Calculated properties

[PBEsol+D3(BJ)] In2Al2As3P (P1) (remark: doubtful: it includes the strain energy of another functional's geometry): E − E(Fmm2 ordering) = 0.885 meV atom⁻¹